First-principles data

According to PET-OMat-S (machine-learned potential), VNbTi₂O₈ in Pmmm has a volume per atom of 11.2 Å³ per atom.
According to r2SCAN+rVV10, FePd3Ag in Cmcm has a volume per atom of 14.7 Å³ per atom.
At the HSE level, ordered In₀.₂₅Al₀.₇₅As in Pmm2 shows a volume per atom of 24.1 Å³ per atom.
According to r²SCAN, CoCuLaP₂ in I4̄m2 (remark: doubtful: it relaxed to a cell whose proportions differ from the given one's by over 8%) has a volume per atom of 16.4 Å³ per atom.
At the MACE-MPA-0 (machine-learned potential) level, Rh₂MnSO₈ in P2/m shows a volume per atom of 10.3 Å³ per atom.
At the PET-OMat-S (machine-learned potential) level, ZrTiC2 in P-3m1 shows a volume per atom of 11.6 Å³ per atom.
At the GGA-PBEsol level, BiGaO₂ in C2/m shows a volume per atom of 14.4 Å³ per atom.
According to WC, CrCa₂SbO₆ in C2/m (parallel (FM) spin order) has a volume per atom of 11.6 Å³ per atom.